Calculated properties

| crystal | symmetry | case | theory | remark | result | experiment |
|---|---|---|---|---|---|---|
| trigonal CsK₂Cl₃ | P3̄m1 | - | AM05 | - | formation energy -1.91 eV per atom | - |
| Au3Bi3Te5Se | Cm | on the lattice of In3Bi3Te5Se | HISS | - | calculated smallest direct gap 1.494 eV | - |
| cubic PbNbS₃ | Pm3̄m | - | HISS | - | density of states within about 0.2 eV of the Fermi level 0.312 states/eV per atom | - |
| orthorhombic Ag₂MgCl₂Br₂ | Cmmm | - | DFT-LDA | - | mean electron effective mass 0.26 electron masses | - |
| orthorhombic PbSn₂Se₃ | Immm | (001) biaxial strain, ε_∥ = +2.25%, ε_⊥ = 0 | DFT (r2SCAN) | - | calculated band gap 0.00 eV | - |
| orthorhombic AgCNSe | Pnnm | -1.2% equibiaxial strain in (010) | DFT (r2SCAN) | - | hole mass (harmonic mean over directions) 0.701 m_e; energy relative to the unstrained cell 0.835 meV/atom; mean in-plane stress, positive in tension -0.412 GPa | - |
| CsCl-type CsBr | Pm3̄m | -2.4% equibiaxial strain in (110) | DFT (r2SCAN) | - | energy relative to the unstrained cell 5.388 meV/atom; mean in-plane stress, positive in tension -0.889 GPa | - |
| tetragonal CO₂ | P4₂/mnm | - | sX-LDA | - | calculated smallest direct gap 8.312 eV | - |
| B1 GeC | - | - | GAM | - | density of states within about 0.2 eV of the Fermi level 0.412 states/eV per atom; mean Fermi velocity 6.751 10⁵ m/s; energy relative to the R3m structure 1018 meV/atom | - |
| cubic NaAg₃TiTe₄ | P4̄3m | - | SevenNet-l3i5 (machine-learned potential) | - | bulk modulus 28 GPa | - |
| tetragonal Sr₃Ru₂O₇ | - | -1% equibiaxial strain in (110) | HISS | - | largest spin moment on one atom 1.302 μB | - |
| tetragonal ordered W₁.₅Mo₁.₅Ni | P4mm | - | MS0 | - | volume 14.2 Å³ per atom | - |
| SbTeCl | - | 2D form | DFT (r2SCAN) | - | calculated smallest direct gap 2.206 eV | - |
| monoclinic Ge₈H₁₉AlCl₂N₂ | P2₁ | - | rVV10 | - | shear modulus (Hill average) 3.03 GPa; Young's modulus (Hill average) 8.11 GPa; Poisson's ratio (Hill average) 0.339 | - |
| rhombohedral NiAu₂AgIn₂ | R3m | - | PET-OMat-S (machine-learned potential) | - | lowest optical phonon at the zone centre (negative if imaginary) 40.41 cm⁻¹ | - |
| C18H10F3NO6S4 | P-1 | at 1 GPa | HSE06+D3(BJ) | doubtful: the cell isn't fully relaxed | calculated smallest direct gap 1.795 eV; hole mass (harmonic mean over directions) 5.901 m_e | - |
| triclinic C₄Cl₄S₃ | P1̄ | P = 3 GPa | G0W0+BSE | - | binding energy of the lowest direct exciton 1.300 eV; refractive index at 589 nm with excitons 2.104 | - |
| monoclinic InBiSb₂S₃Te₃ | Cm | Cm atomic arrangement with 67% mixed pairs | HSE06+D3(BJ) | doubtful: it includes the strain energy of another functional's geometry | energy relative to the Pm order 4.699 meV/atom | - |
| rhombohedral Ga₇P₄Sb₃ | R3m | - | DFT (r2SCAN) | - | formation energy -0.31 eV per atom | - |
| monoclinic Sr₂BiNbO₆ | C2/m | - | WC | - | formation energy -2.64 eV per atom | - |
| monoclinic Ta₅Al | C2/m | - | DFT (r2SCAN) | - | bulk modulus 188 GPa | - |
| khatyrkite (Al₂Cu) | - | - | PET-OMAD-S (machine-learned potential) | - | formation energy -0.17 eV per atom | formation enthalpy = -9.75 kcal/mol (298 K) |
| tetragonal NaAgTlAlS₄ | I4̄ | keeping the CuAgTlAlS₄ lattice | hybrid DFT (HSE06) | - | mean electron effective mass 0.31 electron masses | - |
| orthorhombic NbMoCu₃Al₃ | Pmm2 | -2.4% [001] uniaxial strain | DFT-LDA | - | density of states within about 0.2 eV of the Fermi level 0.587 states/eV per atom | - |